{"formula": "film of Mg(10-10) on Ba4As2O(001)", "xc": "r2SCAN+rVV10", "shortest distance across the interface [Å]": 2.72, "interfacial dipole energy [eV]": 1.55}
{"formula": "film of NbGe2(10-10) on AlP(110)", "xc": "r2SCAN+rVV10", "shortest distance across the interface [Å]": 2.39, "interfacial dipole energy [eV]": -0.984}
{"formula": "Immm Nb3B4(101) on P21/c Bi2O3(11-1)", "xc": "r2SCAN+rVV10", "shortest distance across the interface [Å]": 1.97, "interfacial dipole energy [eV]": 0.653}
{"formula": "film of MoP(0001) on CeO2(111)", "xc": "r2SCAN+rVV10", "shortest distance across the interface [Å]": 2.00, "interfacial dipole energy [eV]": -0.317}